{"compound": "NiMgLa2O6", "space_group": "R-3", "method": "r²SCAN+U and r²SCAN", "frequency of the most intense Raman mode [cm⁻¹]": 702, "percent of the area under the Raman spectrum due to the strongest band": 37, "scattering efficiency of the strongest Raman line [×10⁻⁹ per cm per sr]": 2200, "differential Raman cross section per unit volume summed over all lines [×10⁻⁹ per cm per sr]": 5800, "directionally averaged high-frequency permittivity": 6.00}
{"compound": "C12H6N4O2Zn", "space_group": "Pc", "system": "hole transport", "method": "r²SCAN + SOC", "thermopower at 300 K for a doping level of 1e+18 cm⁻³ [uV/K]": 593, "thermopower at 300 K for a doping level of 1e+19 cm⁻³ [uV/K]": 394, "thermopower at 300 K for a doping level of 1e+20 cm⁻³ [uV/K]": 200, "thermopower at 300 K for a doping level of 1e+21 cm⁻³ [uV/K]": 43}